Simulation summary

HSE06+BSE run on CsAcSeTe [R3m] finished: binding energy of the lowest Q = 0 exciton = 0.392 eV, photon energy of the first optically allowed exciton resonance = 2.622 eV
DFT-PBEsol run on NiZrGe [Pnma] finished: density of states N(E) averaged over approximately E_F ± 0.4 eV = 0.486 states/eV per atom
PET-OMat-S (machine-learned potential) run on Al2AuPt3Y2 [P3m1] finished: polycrystalline shear modulus in the Voigt-Reuss-Hill approximation = 46.67 GPa, VRH Young's modulus = 123.9 GPa, stiffness matrix element C11 = 190.9 GPa, stiffness matrix element C12 = 111.1 GPa, stiffness matrix element C13 = 75.62 GPa, stiffness matrix element C33 = 177.0 GPa
DFT-PBEsol run on Nb2Ta2CN [Pm], lattice parameters set to Ta2V2CN values finished: density of states N(E) averaged over approximately E_F ± 0.2 eV = 0.343 states/eV per atom, ħω_p (directional average) = 5.444 eV, direction-averaged resistivity scaling figure of merit (ρ_0λ) = 10.91 10⁻¹⁶ Ω m²
DFT-HSE06 run on tetragonal potassium azide finished: calculated E_g = 5.56 eV
r2SCAN+D3(BJ) run on H2InF5 [P1] (remark: doubtful) finished: harmonic mean of the directional hole effective masses = 4.679 m_0
DFT-PBEsol run on TaSiP2 [Amm2] finished: minimum optical phonon frequency ω_min at the Γ point (imaginary modes negative) = 61.45 cm^-1
DFT-r2SCAN run on ordered Sn0.25Ge0.5Si0.25O2 [Immm] finished: ΔE_f = -2.06 eV per atom
DFT-PBEsol run on Co3Ag2Ir [P2/m] finished: longitudinal sound velocity v_l (polycrystalline) = 4.719 km s⁻¹, transverse wave speed c_T in a polycrystalline solid = 2.272 km s⁻¹, elastic-constant Debye temperature T_D = 321.3 K
DFT-HSE06 run on Ga2CoSe4 [I-42m] finished: calculated E_g = 2.32 eV
HISS run on NiAl2Si [P6_3/mmc] finished: density of states N(E) averaged over approximately E_F ± 0.2 eV = 0.434 states/eV per atom
DFT (LDA) run on PdNb5 [Cmmm], (010) biaxial strain, ε = +2% finished: density of states N(E) averaged over approximately E_F ± 0.2 eV = 0.899 states/eV per atom
DFT-r2SCAN run on antiperovskite SnSr3O [Pm-3m], (001) biaxial strain, ε = +1.2% finished: V/N = 27.7 Å^3/atom
DFT-r2SCAN run on GaNaGeO4 [I-4] finished: V/N = 14.3 Å^3/atom
DFT (LDA) run on AgNi4Zr [F-43m] finished: density of states N(E) averaged over approximately E_F ± 0.2 eV = 0.690 states/eV per atom
DFT-PBEsol run on ordered Sc0.5In0.25Al0.25N [Cmmm] finished: transverse wave speed c_T in a polycrystalline solid = 5.120 km s⁻¹, elastic-constant Debye temperature T_D = 762.2 K
rVV10 run on InGaTe5 [Cmc21] finished: ΔE_f = -0.19 eV per atom
DFT-r2SCAN run on ZnSc2In [Pmmm] (remark: without LO-TO splitting) finished: top zone-centre optical mode = 228 cm^-1
DFT-PBEsol run on PtFe3B2 [Fmm2], lattice parameters set to Fe3NiB2 values finished: density of states N(E) averaged over approximately E_F ± 0.2 eV = 0.763 states/eV per atom, degree of spin polarisation around E_F = -29.39 %, largest local magnetic moment (spin contribution) = 1.790 μB
WC run on HgPdZr4 [P4/mmm] finished: calculated E_g = 0.00 eV
PET-OMat-S (machine-learned potential) run on PbCoF6 [R-3] finished: minimum optical phonon frequency ω_min at the Γ point (imaginary modes negative) = 93.85 cm^-1
PET-OMat-S+D3(BJ) (machine-learned potential) run on Cu3K3P2 [R-3m] finished: minimum optical phonon frequency ω_min at the Γ point (imaginary modes negative) = 88.69 cm^-1
MACE-MPA-0 (machine-learned potential) run on PbTi2Zr2As [I4mm] finished: V/N = 19.7 Å^3/atom
AM05 run on Fe5HfS6 [P-31m] (remark: not the ground state; doubtful: it includes the strain energy of another functional's geometry) finished: enthalpy of mixing ΔH_mix from the P63/mmc end members HfS and FeS = 43.70 meV/atom
BEEF-vdW run on Au3TaS3Te [R3m] finished: electron effective mass m* = 0.25 m_0
DFT-PBEsol run on Cu2AgIr [P2/m] finished: K_0 = 198 GPa
DFT-HSE06 run on AlNaSe2S [Cm], lattice parameters set to NaTlSe2S values finished: calculated direct gap E_g,dir = 1.790 eV
DFT-r2SCAN run on PtRhIrTi [Pmmm], uniaxial strain ∥ [100]: +3% finished: minimum optical phonon frequency ω_min at the Γ point (imaginary modes negative) = 121.4 cm^-1
SG4 run on SnZn2AuLa [I4mm] finished: ΔE_f = -0.55 eV per atom
rVV10 run on Sn3HfS7Se [P3m1] finished: K_0 = 37 GPa
PET-MAD-S 1.6 (machine-learned potential) run on ordered Ta0.25Nb0.75VAl [Pmm2], +1% (001) biaxial strain, out-of-plane dimension fixed finished: strain energy E_s = 3.356 meV/atom, ⟨σ_∥⟩ (tension positive) = 3.378 GPa
PET-MAD-S 1.6 (machine-learned potential) run on ZnPd8 [I4/mmm] finished: stiffness matrix element C44 = 68.32 GPa, Poisson's ratio (Hill) = 0.387, longitudinal sound velocity v_l (polycrystalline) = 4.396 km s⁻¹, transverse wave speed c_T in a polycrystalline solid = 1.890 km s⁻¹, elastic-constant Debye temperature T_D = 259.8 K